Calculations on Si-N bond scission by aqueous H3PO4 in Si(NH2)2F-NHSiH3 (a model cluster for Si3N4) (6 extra explicit H2O, [etchant] = 1 M, associative pathway) with LC-ωPBE-D3(BJ)/SMD//B3LYP-D4 (remark: this method missed its lab check; in ωB97M-V/SMD it lies below a neighboring minimum, so is no barrier from that side) yield a Gibbs energy change from the isolated reactants to the fifth transition state (H transfer) at 25 °C of -90.4 kJ/mol.
Calculations on the aqueous cleavage of the Si-N bond of Si(NH2)3-NHSiH3 (a cluster model of silicon nitride) by acid hydrolysis with H3O⁺ (3 further explicit waters, etchant at 1 mol/L, associative path) with PBE0-D3(BJ)/SMD//B3LYP-D4 (remark: this method missed its lab check; in ωB97M-V/SMD it lies below a neighboring minimum, so is no barrier from that side) yield a Gibbs energy change from the isolated reactants to the fifth transition state (H transfer) at 25 °C of -61.7 kJ/mol.
With PBE0-D3(BJ)/SMD//B3LYP-D4, we obtain for the reaction of HF with Ge(OH)F2–OGe(OH)3 (model compound for GeO2) that cleaves the Ge–O linkage in aqueous solution (3 extra explicit H2O, [etchant] = 1 M, associative pathway) (remark: this method missed its lab check) a free energy of TS5 (Ge-O bond breaking) at 25 °C with respect to the separated reactants of 17.3 kJ/mol and a ΔG of the product complex vs. separated reactants (25 °C) of -13.0 kJ/mol.
With ωB97M-V/C-PCM//B3LYP-D4, we obtain for the aqueous oxidation of the Si-Si bond of SiF3-SiH3 (a cluster model of silicon) by HO2⁻ (3 further explicit waters, etchant at 1 mol/L, multistep oxidation) (remark: this method missed its lab check) a Gibbs energy of the fifth transition state relative to the separated reactants (Si-O forms, Si-Si breaks, O-O breaks and H transfer, 25 °C) of -19.1 kJ/mol and a ΔG of the product complex vs. separated reactants (25 °C) of -616.8 kJ/mol.
Calculations on the aqueous cleavage of the Si-O bond of SiF3-OAs(OH)2 (a cluster model of arsenic-doped oxide) by HF (3 further explicit waters, etchant at 1 mol/L, associative path) with PBE0-D3(BJ)/SMD//B3LYP-D4 (remark: this method missed its lab check) yield a free energy of TS5 (Si-O bond breaking) at 25 °C with respect to the separated reactants of 17.8 kJ/mol and a ΔG of the product complex vs. separated reactants (25 °C) of -9.3 kJ/mol.
With LC-ωPBE-D3(BJ)/SMD//B3LYP-D4, we obtain for the aqueous cleavage of the Si-N bond of Si(NH2)(OH)2-NH2 (a cluster model of silicon nitride) by OH⁻ (3 further explicit waters, etchant at 1 mol/L, associative path) (remark: this method missed its lab check; in ωB97M-V/SMD it lies below a neighboring minimum, so is no barrier from that side) a Gibbs energy change from the isolated reactants to the fifth transition state (H transfer) at 25 °C of 12.1 kJ/mol and a G(TS6, Si-N breaking) − G(separated reactants) at 25 °C of 13.8 kJ/mol.
Calculations on the cleavage of the Si–O bond by aqueous H2PO4⁻ in the Si(OSiH3)F2-OSiH3 cluster model of SiO2 (3 extra explicit H2O, [etchant] = 1 M, associative pathway) with ωB97M-V/C-PCM//B3LYP-D4 (remark: this method missed its lab check) yield a free energy of TS5 (Si-O bond breaking) at 25 °C with respect to the separated reactants of 32.1 kJ/mol and a ΔG of the product complex vs. separated reactants (25 °C) of 14.6 kJ/mol.
With ωB97M-V/SMD//B3LYP-D4, we obtain for Si–N bond scission by aqueous HF/CH3COOH in the SiN_x model cluster Si(NH2)2F-NHSiH3 (reactants plus 3 explicit H2O, preformed etchant complex conc. 1 M, associative mechanism) (remark: this method missed its lab check) a Gibbs energy change from the isolated reactants to the fifth transition state (H transfer) at 25 °C of -82.2 kJ/mol, a free-energy difference at 25 °C (fifth intermediate, an adduct, minus separated reactants) of -101.5 kJ/mol, a G(TS6, Si-N breaking) − G(separated reactants) at 25 °C of -78.2 kJ/mol and a ΔG of the product complex vs. separated reactants (25 °C) of -94.9 kJ/mol.
With r2SCAN-D4/SMD//B3LYP-D4, we obtain for the reaction SiF3-OSi(OH)3 + HO2⁻ (aq, Si-O cleavage, anion O-O bond kept, SiO2 cluster model) (3 extra explicit H2O, [etchant] = 1 M, associative pathway) (remark: this method missed its lab check; the vibrations don't confirm a saddle) a Gibbs energy change from the isolated reactants to the fifth transition state (H transfer) at 25 °C of -31.5 kJ/mol.
With PBE0-D3(BJ)/SMD//B3LYP-D4, we obtain for Si–N bond cleavage in the silicon nitride cluster model Si(NH2)3-NHSiH3 by HF with H3PO4 in aqueous solution (reactants plus 3 explicit H2O, preformed etchant complex conc. 1 M, associative mechanism) (remark: this method missed its lab check) a Gibbs energy change from the isolated reactants to the fifth transition state (H transfer) at 25 °C of -114.5 kJ/mol, a free-energy difference at 25 °C (fifth intermediate, an adduct, minus separated reactants) of -123.8 kJ/mol, a G(TS6, Si-N breaking) − G(separated reactants) at 25 °C of -80.4 kJ/mol and a ΔG of the product complex vs. separated reactants (25 °C) of -129.9 kJ/mol.
Calculations on the aqueous oxidation of the Si-P bond of SiH2(OH)-PH2 (a cluster model of phosphorus-doped silicon) by peracetic acid (extra explicit H2O: 3, etchant: 1 mol/L, reaction type: multistep oxidation) with r2SCAN-D4/SMD//B3LYP-D4 (remark: this method missed its lab check; in ωB97M-V/SMD it lies below a neighboring minimum, so is no barrier from that side) yield a Gibbs energy of the fifth transition state relative to the separated reactants (Si-P breaks and 2 H transfers, 25 °C) of -313.5 kJ/mol.